| crystal | space group | system | functional | remark | diffusion activation energy Q in the c direction at 300 °C for net transport of entire formula units (not tracer diffusion) [eV] | log10 D_c of whole formula units (D_c in cm²/s, net transport along c, not tracer) at 100 °C | log10 D_c of whole formula units (D_c in cm²/s, net transport along c, not tracer) at 300 °C | log10 D_c of whole formula units (D_c in cm²/s, net transport along c, not tracer) at 400 °C |
|---|---|---|---|---|---|---|---|---|
| molybdenum disilicide (MoSi₂) | I4/mmm, No. 139 | off-stoichiometric, +0.2 at.% Si | RPBE + transition-state theory with r2SCAN vibrations | the same calculation in r2SCAN missed its lab check on diffusion in compounds; a lower path may exist; may not be converged with the cell's size | 6.11 | -84.3 | -55.4 | -47.5 |